At the r2SCAN+D4 level, CdCl2 (C2/m) shows a smallest separation ΔE_min to the next band for near-edge hole states of 0.00 eV, a smallest principal effective mass of holes of 1.81 m₀, a hole effective mass in the heaviest direction of 3.96 m₀ and an energy separation between the highest and second-highest valence bands at the VBM k-point of 0.24 eV.